DFT results

## Ac2NiCoO6 (Fm-3m)
r2SCAN+U results
average volume per atom: 12 A^3/atom

## Sr2Os3B5 (C2)
r²SCAN results
average volume per atom: 14 A^3/atom

## TlCuHfS3 (Cmcm, orthorhombic)
r²SCAN results
energy required to release solid S: 1.53 eV atom⁻¹
first-step mass loss due to S release: 3.0 %

## TlCu6S4 (I4/mmm)
r²SCAN results
theoretical density: 6.46 g cm⁻³
ΔE vs. competing phases: 19 meV/atom
atomisation energy per atom: 3.65 eV atom⁻¹
DOS at E_F: 0.40 per eV per atom

## KPt2Zn2 (I4/mmm, tetragonal)
r²SCAN results
theoretical density: 9.40 g cm⁻³
ΔE vs. competing phases: 160 meV/atom
atomisation energy per atom: 3.38 eV atom⁻¹
DOS at E_F: 0.27 per eV per atom

## Ca2PbIrO6 (P2_1, monoclinic)
HSE results
net magnetic moment μ: 0.0 μB/atom

## BiCl3 (bismuth chloride) (Pnma, orthorhombic)
r2SCAN+D4 results
theoretical density: 4.92 g cm⁻³
ΔE vs. competing phases: -259 meV/atom
measured: BiCl3 (phase not stated): density = 4.75 g/cm³ (298 K)

## CuCoF6 (C2/m, monoclinic)
r2SCAN+U results
ΔH_f: -1.8 eV atom⁻¹